We ran one-shot HSE06 on r²SCAN+rVV10 orbitals and geometries on a free-standing (101) slab of polar orthorhombic (Pca21) Hf$_{0.5}$Zr$_{0.5}$O$_{2}$ with 8 cation layers (P ∥ c, alternating Hf/Zr planes, 2 H$_{2}$O(ads) per face and 1 H⁺ moved (P+ face → P− face) per 37 Å²) (remark: not checked against measurements) and found that its surface energy (mean of both faces, relative to the crystal and free H2O at 0 K) is 0.23 J/m², its energy relative to the bulk monoclinic (P21/c) phase and free H2O at 0 K is 132.8 meV per cation, its energy of the crystal that it was cut from relative to the bulk monoclinic (P21/c) phase is 66.1 meV per cation and its energy change from the bare film (per cell, taking up H2O, negative if favorable) is -7.217 eV. When one CH4 molecule in amorphous SiN:H containing 20 at.% hydrogen (modeled as Si$_{44}$N$_{62}$H$_{26}$) is calculated with transition-state theory on rev-vdW-DF2 on r²SCAN+rVV10 geometries (remark: not checked against measurements; the glass is a bond-switching model; uncertain by an order of magnitude or more; a real film may be far more permeable), the log10 of the permeability in mol/(m s Pa) (dilute gas, 25 °C, median over 5 cells) is -81.1, the log10 of the permeability in mol/(m s Pa) (dilute gas, 200 °C, median over 5 cells) is -57.0 and the log10 of the permeability in mol/(m s Pa) (dilute gas, 400 °C, median over 5 cells) is -44.8. We ran HSE06+rVV10 on r²SCAN+rVV10 geometries on one Pt atom on free-standing monolayer 1T-ZrS2 with two S vacancies, one in each face and as close as they can be (remark: the same calculation in r2SCAN+rVV10 missed its lab check; the empty opening is metastable) and found that its binding energy (at its deepest site, against the free atom, positive if bound) is 6.69 eV, its energy relative to the free atom (at the transition state for passing through) is -5.64 eV, its energy relative to an adatom on the pristine sheet (at its deepest site) is -1.89 eV and its energy relative to an adatom on the pristine sheet (at the transition state for passing through) is -0.83 eV. We ran RPBE//rev-vdW-DF2 on the elementary step CH$_{3}$C(O)$_{2}$CC(CH$_{2}$)O* + * → CH$_{3}$C(O)O* + CH$_{2}$C(C)O* on Rh(211) and found that its activation barrier from the adsorbed reactant is 0.53 eV. When wurtzite Ga$_{0.75}$Sc$_{0.25}$N with 4.17% Gd on the cation sublattice (zero stress, single Ga$_{34}$Sc$_{12}$Gd$_{2}$N$_{48}$ SQS, homogeneous polarization switching via the nonpolar h-BN-like phase) is calculated with DFT (PBEsol) (remark: not checked against measurements), the switching barrier is 227.1 meV per formula unit and the energy of the reversed state relative to the start, with the dopants left in place is 4.0 meV per formula unit. We ran HSE06 on r²SCAN geometries on an In atom (bonded to 4 O; to 5 O without the defect; 1.87 Å from the defect) at an O vacancy (charge 0; the missing O was bonded to 4 In; nearest metals In at 1.7 Å, In at 1.9 Å, In at 2.1 Å, In at 2.6 Å and Zn at 3.2 Å) in amorphous indium gallium zinc oxide with an atomic ratio of In:Ga:Zn = 5:1:3 (remark: such values missed their lab check, which had only other elements; a learned potential made the glass; it may ionize in a larger cell) and found that its quadrupole coupling C_Q of ¹¹⁵In is 331 MHz. When an additional scandium atom in the amorphous Al$_{2}$O$_{3}$ matrix (charge state 0, averaged over the lowest-energy site in each cell) is calculated with DD-PBE0 on r²SCAN geometries (remark: not checked against measurements; a learned potential made the glass; charge or spin leaves the guest in some cells; an electronic state is unsure; the glass settled further in some cells), the solution energy (against a free Sc atom) is -2.53 eV. We ran r²SCAN-D4//ωB97X-D3(BJ) on dissociative electron ionisation of an isolated FeCl$_{2}$ molecule giving neutral FeCl, Cl⁺ and 2 outgoing electrons (remark: not checked against measurements; a ground state's spin is unsure) and found that its thermochemical threshold energy at 0 K is 17.76 eV. We ran DLPNO-CCSD(T)/CBS//B3LYP-D4 plus ωB97M-V/SMD solvation on the aqueous cleavage of the Si-N bond of Si(NH2)F2-NHSiH3 (a cluster model of silicon nitride) by OH⁻ (3 further explicit waters, etchant at 1 mol/L, an alternative to the lowest path found, associative path) (remark: this method missed its lab check; ωB97M-V's Si-N barriers are far below those from measured etch rates) and found that its Gibbs energy barrier at 25 °C (largest rise from the reactants or any minimum reached first) is 55.6 kJ/mol. When adsorbed H$_{2}$O$_{2}$ on the Si$_{0.5}$Ge$_{0.5}$(100)-2×1 surface with singly Cl-terminated dimers (one Cl per dimer atom) (intact molecule, surface coverage 0.82 nm^-2) is calculated with ωB97M-V//r²SCAN+rVV10 (remark: not checked against measurements; one random arrangement of the alloy; at best metastable, as a reacted form is lower in r2SCAN+rVV10), the adsorption energy (negative if bound) is -0.47 eV. When a surface Ta atom (bonded to 5 N, and to N and Si of the adsorbate; 0.4 Å below the adsorbate-free surface's top heavy atom) beside reacted SiH3(NiPr2) (split into C6H16NSi (on N and Ta) and H (on Ta)) on clean c-TaN(100) with a distorted structure (adsorbed at an areal density of 0.65/nm²) is calculated with PBEsol ΔSCF on r²SCAN+rVV10 geometries (remark: its lab check passed, but had no case like this; the thin slab distorts; the surface is metastable, as it has a lower form; the slab is probably too thin, so it may be 0.4 eV off; its calibration, in a metal, may not carry over; other products may be lower), the core-level Ta 4f7/2 binding energy (from the Fermi level, calibrated to one measured line) is 23.80 eV. When the gas-phase formation of Ti(SiH$_{3}$)Cl$_{3}$ and SiH$_{3}$CH$_{3}$ from Ti(CH$_{3}$)Cl$_{3}$ and Si$_{2}$H$_{6}$ by silylation is calculated with CCSD(T)//ωB97X-D3(BJ) (remark: not checked against measurements), the reaction enthalpy at 298 K is 2.3 kJ/mol. We ran RPBE//r²SCAN+rVV10 on the reaction O-H* + O-ZnEt* → (O)2Zn* + C2H6 (later ligand exchange; following O-H* + ZnEt2 → O-ZnEt* + C2H6; the grafted Zn is bonded to one O and one OH of the surface) on hydroxylated (0001) surface of wurtzite-type ZnO, bearing 5.6 bridging OH groups per square nanometre (A = 1.08 nm² per surface cell) (remark: not checked against measurements; may be largely strain; the polar slab has an unscreened field) and found that its reaction energy (to the separated products) is 0.39 eV, its reaction energy (to the adsorbed products, before desorption) is 0.58 eV and its desorption energy of the gaseous product is -0.18 eV. When a Si atom (bonded to N and 3 C) of intact adsorbed trimethyl(pyrrolidino)silane on amorphous HfO2 with 6.7 OH per nm² (coverage 0.84 per nm²) is calculated with r²SCAN ΔSCF on r²SCAN+rVV10 geometries (remark: its lab check passed, but had no case like this; one small patch, and a learned potential made the glass), the core-level Si 2p3/2 binding energy (from the vacuum level of the adsorbate-free surface, calibrated to one measured line) is 105.35 eV. When Mo on the Sc site in Al$_{7}$ScN$_{8}$ (Cm, No. 8) (alloy with an ordered atomic arrangement) is calculated with HSE06 hybrid DFT (remark: less sure for a partly filled d or f shell; a charge may not be stable; the host's gap may be too narrow), the transition level above valence band (-1/-2) is 5.16 eV and the transition level below conduction band (-1/-2) is 0.22 eV. When Si(110):H, one H on each top Si atom, after substituting Cl for 7.2 H per nm² (surface area of 1.25 nm² per cell) is calculated with rev-vdW-DF2//r²SCAN+rVV10 (remark: r2SCAN+rVV10 missed its lab check on level shifts), the shift of the vacuum level from the unmodified surface (against the potential deep in the slab) is 1.03 eV. We ran ωB97M-V/SMD//B3LYP-D4 with no outer waters on aqueous [Mg(C2H4O7P2)(H2O)4]²⁻ (octahedral, singlet, ligand bound by 2 phosphoryl O, protonated at alcohol O; ligand, in any protonation state: 1-hydroxyethane-1,1-diphosphonate) and found that its Wiberg bond order from Mg to the ligand's phosphoryl O is 0.11, its lowest Wiberg bond order from Mg to water is 0.08 and its highest Wiberg bond order from Mg to water is 0.09. We ran r²SCAN with semicore states on an O atom (bonded to 1 In and 3 Zn at 1.91 to 2.14 Å) in amorphous In-Ga-Zn oxide (In:Ga:Zn = 1:1:4) (defect-free, quenched sample 4) (remark: such values missed their lab check; a learned potential made the glass) and found that its quadrupole coupling C_Q of ¹⁷O is -3.60 MHz. When a Ga atom (bonded to 4 O; 3.82 Å from the defect) at an O vacancy holding two H (charge 0; as two H on metals; the missing O was bonded to 2 Ga and 1 Zn; nearest metals Zn at 1.8 Å, Ga at 2.0 Å, Ga at 2.2 Å, In at 3.6 Å and Zn at 3.7 Å) in non-crystalline InGaZnO$_{4}$ formed by cooling at 270 kelvin per picosecond is calculated with r2SCAN meta-GGA (remark: such values missed their lab check; a learned potential made the glass; includes a lasting rearrangement of the glass), the quadrupole coupling C_Q of ⁷¹Ga is -4.3 MHz and the field-gradient asymmetry η is 0.40. When the reaction Ti(CH3C(CH2)CH3)CpCl2* → TiCpCl2* + CH3C(CH2)CH3* on Al-terminated Al3Ti(110) is calculated with harmonic transition-state theory on RPBE//rev-vdW-DF2 (remark: the barrier may be far too high, as the path may not begin at the reactant's lowest pose), the log10 of the forward rate constant in s⁻¹ (200 °C) is 13.0, the log10 of the forward rate constant in s⁻¹ (300 °C) is 13.1, the log10 of the forward rate constant in s⁻¹ (400 °C) is 13.1 and the log10 of the backward rate constant in s⁻¹ (300 °C, per site at unit coverages) is -1.6. We ran LAK on r²SCAN geometries on an O atom (bonded to 4 In; 3.32 Å from the defect) at an O vacancy holding one H (charge +1; as H on metal; the missing O was bonded to 4 In; nearest metals In at 2.0 Å, In at 2.1 Å, In at 2.4 Å, In at 2.4 Å and In at 3.7 Å) in amorphous In2O3 (remark: such values missed their lab check; a learned potential made the glass) and found that its quadrupole coupling C_Q of ¹⁷O is -1.17 MHz. When the aqueous cleavage of the Si-N bond of Si(NHSiH3)2(OH)-NHSiH3 (a cluster model of silicon nitride) by HF with H3PO4 (3 further explicit waters, etchant at 1 mol/L, its parts already together, associative path) is calculated with LC-ωPBE-D3(BJ)/SMD//B3LYP-D4 (remark: this method missed its lab check; the change with temperature is unreliable; another path, with a much lower barrier, may be taken instead; ωB97M-V's Si-N barriers are far below those from measured etch rates), the log10 of the Eyring rate per bond in s⁻¹ (80 °C, 1 mol/L of preassociated etchant) is 0.0 and the log10 of the Eyring rate per bond in s⁻¹ (160 °C, 1 mol/L of preassociated etchant) is 2.6. When an O atom (bonded to 4 In; 2.85 Å from the defect) at interstitial H (charge +1; as a hydroxyl; nearest metals In at 2.6 Å, In at 2.7 Å, In at 2.7 Å, In at 3.0 Å and Ga at 3.0 Å) in amorphous In-Ga-O with In:Ga = 1:1 is calculated with r2SCAN meta-GGA (remark: not checked against measurements; a learned potential made the glass; includes a lasting rearrangement of the glass; without the cell's charged background, about 0.2 eV higher per unit of positive charge; with the core hole its sign may differ), the initial-state O 1s binding-energy shift (relative to its element's mean in the defect-free film) is 0.11 eV and the initial-state O 1s binding-energy shift (relative to the same atom without the defect) is -0.06 eV. When P42/nmc tetragonal HfO$_{2}$, In on 6.25% of cation sites, compensating O vacancies on 1.56% of O sites (lattice-matched to the polar phase's (111) plane under 0% biaxial strain, own minimum-energy orientation, cation disorder from a single Hf$_{30}$In$_{2}$O$_{63}$ SQS) is calculated with r2SCAN meta-GGA (remark: not checked against measurements; the tetragonal cell is distorted, and is tetragonal only on average), the mean optical permittivity is 4.67. When NH$_{3}$ adsorbed on TiN(100) exposing both N and Ti atoms is calculated with detailed balance with unit sticking on RPBE//rev-vdW-DF2 (remark: the same calculation in rev-vdW-DF2 missed its lab check on binding energies), the log10 of the desorption rate constant in s⁻¹ (200 °C) is 12.2, the log10 of the desorption rate constant in s⁻¹ (300 °C) is 12.7 and the log10 of the desorption rate constant in s⁻¹ (400 °C) is 13.0. We ran PBEsol + dilute-defect thermodynamics on an Al self-interstitial in Al$_{3}$Cu$_{2}$ (P$\bar{3}$m1, No. 164) (non-split, open-site interstitial, lowest E$_{f}$ of those found) (remark: not checked against measurements) and found that its effective (Arrhenius) formation energy at 300 °C (stoichiometric crystal) is 1.34 eV, its effective (Arrhenius) formation energy at 300 °C (0.2 at.% excess Al) is 1.32 eV and its effective (Arrhenius) formation energy at 300 °C (0.2 at.% excess Cu) is 1.36 eV. We ran B2GP-PLYP-D3(BJ)//ωB97X-D3(BJ) on the fragmentation of gaseous Ni(NH$_{2}$)$_{2}$ into Ni(NH$_{2}$) and NH$_{2}$⁻ upon electron capture (remark: not checked against measurements; spin-contaminated; an electronic state is unsure) and found that its thermochemical threshold energy at 0 K is 3.15 eV. We ran ωB97M-V//r²SCAN+rVV10 on the reaction N-H* + Ru(tmm)(CO)3 → N-Ru(CO)3(tmm·H)* (Ru(tmm)(CO)3 = tricarbonyl(trimethylenemethane)ruthenium) at a full inhibitor layer of butanoic acid (bound by nPrCOOH + NH2* → C4H7O2* + NH3; 4.3 per nm²) on amorphous Si3N4 with 4.3 NH2 and 4.3 NH per nm² (1.16 nm² cell) (remark: not checked against measurements; from a constrained structure, not a true saddle; its edge-sharing tetrahedra may be unusually reactive; one patch of a glass that a learned potential made; the slab has a lower form; the true top may be higher) and found that its transition-state energy (relative to the separated reactants) is 1.88 eV, its activation barrier (from the adsorbed state) is 2.50 eV and its shift of the transition-state energy by the inhibitor (inhibited less uninhibited surface, each at its best site) is 1.33 eV. We ran HSE06 hybrid DFT on fluorine substituting for oxygen in amorphous indium zinc oxide with In:Zn = 1:1 (O site with Zn–O = 1.95 Å and In–O = 2.05, 2.11 Å before defect formation) (remark: a learned potential made the glass; not checked against measurements; one site in one model; the ion has left its site, so it's more like an interstitial near a neutral vacancy) and found that its transition level below conduction band (+1/-1) is -0.92 eV. We ran CCSD(T)//ωB97X-D3(BJ) on the reaction SiF$_{3}$(NH$_{3}$)(g) + e⁻ → SiF$_{3}$⁻(g) + NH$_{3}$(g) (remark: not checked against measurements) and found that its thermochemical threshold energy at 0 K is -1.99 eV. We ran PBEsol + Landauer transport on the Si-terminated fluorite CoSi2(111) / 11.4 Cl atoms per nm² / Si-terminated fluorite CoSi2(111) junction (listed from the bottom up, close-packed rows parallel, the two leads twinned) (remark: the same calculation in r2SCAN missed its lab check on sharp joins of pure metals; an idealized interface; tunneling, so only an order of magnitude) and found that its specific resistance is 196 fΩ m², its mean electron reflection probability is 99.4 % and its Landauer conductance per area is 0.005060 ×10¹⁵ S/m². We ran harmonic transition-state theory on rev-vdW-DF2 on the elementary step CHCHCHCHC* → CHCHCH* + CHC* on Si-terminated PtSi(011) (b < a < c setting) (remark: this method missed its lab check on barriers) and found that its log10 of the backward rate constant in s⁻¹ (300 °C, per site at unit coverages) is 1.9.